First-principles data

* tetragonal BePbN2 (I-42d, no. 122): HLE16 theoretical band-gap energy 0.72 eV
* rhombohedral In6AlAs6P (R3m, no. 160): r²SCAN theoretical band-gap energy 0.37 eV
* cubic BaSrAgBi (F-43m, no. 216): evGW0@r2SCAN theoretical band-gap energy 0.43 eV
* trigonal Ga5AlP4As2 (P3m1, no. 156): HSE06 theoretical band-gap energy 1.15 eV
* orthorhombic Ru2N (Pnnm, no. 58): OFR2 theoretical band-gap energy 0.00 eV
* rhombohedral ScWN3 (R3c, no. 161): HSE06 theoretical band-gap energy 2.45 eV
* In4AlSb3P2 (Cm), -0.5% biaxial strain in the (001) plane: HSE06 theoretical band-gap energy 0.74 eV
* ScAl5N6 (P-4m2), +1.6% biaxial strain in the (110) plane: HSE06 theoretical band-gap energy 3.81 eV
* orthorhombic SrN6 (Fddd, no. 70), at 5 GPa: r²SCAN theoretical band-gap energy 4.12 eV
* orthorhombic ZnGeN2 (Pna21): AM05 theoretical band-gap energy 1.95 eV; vs measured: band gap = 3.2 eV
* PdGeS4 (P2/m), at 2 GPa: HSE06 theoretical band-gap energy 0.68 eV
* trigonal Rh2In2Sn (P-3m1, no. 164), +3% biaxial strain in the (0001) plane, other dimensions held: optB86b-vdW theoretical band-gap energy 0.00 eV
* rhombohedral Cs4ZnSb2 (R-3m, no. 166): HSE06 theoretical band-gap energy 1.37 eV
* orthorhombic Sc4SnSiO4 (Cmmm, no. 65): HSE06 theoretical band-gap energy 0.00 eV
* tetragonal MoFe3Si2 (P4/mmm, no. 123): HISS theoretical band-gap energy 0.00 eV
* rhombohedral MgZrO3 (R-3c, no. 167): LAK theoretical band-gap energy 4.91 eV